Simulation summary

At the PET-MAD (a learned potential) level, the Cu Σ11(113) grain boundary with C at interstitial sites 1 and 2 shows a segregation energy normalised per defect of 0.321 eV, a grain boundary energy (GBE) of 1.32 J m-2 and a GB excess volume of 1.19 Å. At the PET-MAD (a learned potential) level, a Σ9(221) grain boundary in Mo, second form, with its roomy atom taken out and S for its tight atom shows a segregation energy normalised per defect of -2.57 eV and a GB excess volume of 0.539 Å. At the PET-MAD (a learned potential) level, a Σ13(134) Cu grain boundary with S at interstitial site 1 shows a segregation energy normalised per defect of -0.548 eV, a grain boundary energy (GBE) of 0.643 J m-2 and a GB excess volume of 0.683 Å.